Simulation summary

| Compound | Case | Theory | Remark | ΔBE(In 3d) relative to the In mean in the defect-free film [eV] |
|---|---|---|---|---|
| a-InGaZnO4 | In atom (with a share of the trapped electrons; neighbours O at 2.19 and 2.36 Å; nearest metal Zn at 3.13 Å; 3.46 Å from the defect) at interstitial H (charge -1; as a hydroxyl; nearest metals Zn at 2.4 Å, Ga at 2.7 Å, In at 2.8 Å, In at 2.9 Å and Zn at 3.3 Å) | LAK ΔSCF on r2SCAN geometries | not checked against measurements; a learned potential made the glass; metals trap two of the electrons, and in HSE06 such forms are almost never as stable as charge +1; includes a lasting rearrangement of the glass; without the cell's charged background, about 0.2 eV higher per unit of positive charge | -0.23 |